{"compound": "bcc Ta", "system": "vacancy neighboring a substitutional Ru impurity (V_Ta–Ru_Ta), in the lowest form on its migration path", "method": "RPBE", "remark": "the same calculation in PBEsol missed its lab check", "lowest principal value of the elastic dipole (positive if it expands the crystal) [eV]": -16.3, "middle principal value of the elastic dipole (positive if it expands the crystal) [eV]": -16.0, "highest principal value of the elastic dipole (positive if it expands the crystal) [eV]": -16.0}
{"compound": "amorphous InGaZnO4", "system": "Ga atom (neighbours O at 1.92, 1.95, 1.98, 2.00 and 2.03 Å; H at 1.83 Å; nearest metal Zn at 2.85 Å; 1.83 Å from the defect) at interstitial H (charge -1; as H on metal; nearest metals Ga at 1.8 Å, In at 1.9 Å, Ga at 2.7 Å, Zn at 3.0 Å and In at 3.1 Å)", "method": "LAK on r²SCAN geometries", "remark": "such values missed their lab check; a learned potential made the glass; usually not the lowest form at this charge", "quadrupole coupling C_Q of ⁷¹Ga [MHz]": 9.8, "field-gradient asymmetry η": 0.36}
{"compound": "ZrCl4 adsorbed on H-terminated Si(110), with one H on each top Si atom", "system": "coverage 0.80 per nm², intact", "method": "RPBE-D3//r²SCAN+rVV10", "remark": "not checked against measurements", "adsorption energy (negative if bound) [eV]": -0.40}
{"compound": "aqueous conversion of [Mg(HO2)(H2O)5]⁺ (octahedral, singlet, ligand bound by 1 O, protonated at O) to [Mg(HO2)(H2O)4]⁺ (trigonal bipyramidal, singlet, ligand bound by 1 O, protonated at O)", "system": "balanced by liquid water; ligand, in any protonation state: peroxide", "method": "r²SCAN-D4/SMD//B3LYP-D4 with no outer waters", "remark": "not checked against measurements", "standard Gibbs energy change at 25 °C [kJ/mol]": 9.9}
{"compound": "*CH3CH(CH3)NCH → *CH3C(CH3)NCH + *H on the Ni/Si-terminated NiSi(111) facet", "method": "harmonic transition-state theory on optB88-vdW//rev-vdW-DF2", "remark": "the same calculation in rev-vdW-DF2 missed its lab check on barriers", "log10 of the forward rate constant in s⁻¹ (200 °C)": 2.9, "log10 of the forward rate constant in s⁻¹ (300 °C)": 4.5, "log10 of the forward rate constant in s⁻¹ (400 °C)": 5.7, "log10 of the backward rate constant in s⁻¹ (300 °C, per site at unit coverages)": 2.8}
{"compound": "gas-phase dissociative electron attachment e⁻ + AlH(SMe) → AlH + SMe⁻", "method": "PBE0-D3(BJ)//ωB97X-D3(BJ)", "remark": "not checked against measurements", "thermochemical threshold energy at 0 K [eV]": 0.82}
{"compound": "gas-phase reaction SeBr → Se + Br", "method": "ωB97M-V//PBE0-D3(BJ)", "bond dissociation enthalpy at 298 K [kJ/mol]": 215.1, "Gibbs energy of reaction at 298 K and 1 bar [kJ/mol]": 187, "Gibbs energy of reaction at 500 K and 1 bar [kJ/mol]": 167, "Gibbs energy of reaction at 700 K and 1 bar [kJ/mol]": 147}
{"compound": "O vacancy near the interface of Hf0.5Zr0.5O2/SiO2 on the (001) surface of Si", "system": "0.1 Å into the amorphous Hf0.5Zr0.5O2 from interface 3, the second interface of SiO2 with Hf0.5Zr0.5O2, at a site bonded to 1 Si + 1 Zr", "method": "HSE", "remark": "one site in one model; this method missed its lab check", "isotropic Si-29 hyperfine coupling of the atom with the most spin (charge state +1) [MHz]": -1215.5}
{"compound": "atomic Cl adsorbed on Ge(111), with one H on each top Ge atom", "system": "coverage 0.80 per nm²", "method": "r²SCAN+rVV10", "remark": "at best metastable, as a reacted form is lower in r2SCAN+rVV10; a bond of the surface opens", "net Bader charge on the adsorbate [e]": -0.58, "vacuum level shift on adsorption [eV]": 0.30, "magnitude of the adsorbate's Hirshfeld spin moment [μB]": 0.04}
{"compound": "Ag", "space_group": "Fm-3m", "system": "in shear on (110) along [1-10], other stresses relaxed", "method": "r²SCAN", "lowest phonon frequency (over a small supercell's wavevectors without the translations, negative if imaginary, at 12.2% shear strain) [THz]": 1.40}
{"compound": "the reaction Ru(C2H5)Cp(CO)2* → Ru(C2H4)Cp(CO)2* + H* on Ru(0001) precovered with 10.1 O per nm²", "system": "1.59 nm² cell", "method": "harmonic transition-state theory on rev-vdW-DF2", "remark": "this method missed its lab check on clean surfaces' barriers; may be too fast, as any rise to the separated fragments isn't counted", "log10 of the forward rate constant in s⁻¹ (200 °C)": 8.0, "log10 of the forward rate constant in s⁻¹ (300 °C)": 9.1, "log10 of the forward rate constant in s⁻¹ (400 °C)": 9.9}
{"compound": "amorphous SiO2 with 4.1 OH per nm²", "system": "reaction O-H* + Si2Cl6 → O-SiCl3* + SiHCl3, 1.45 nm² cell", "method": "optB88-vdW//r²SCAN+rVV10", "remark": "not checked against measurements; one patch of a glass that a learned potential made; the slab has a lower form", "reaction energy (from the separated reactants to the adsorbed products) [eV]": -2.21, "reaction energy (from the separated reactants to the separated products) [eV]": -1.38, "reaction energy (from the separated reactants to the separated products, with the surface annealed) [eV]": -1.55, "desorption energy of the gaseous product [eV]": 0.82}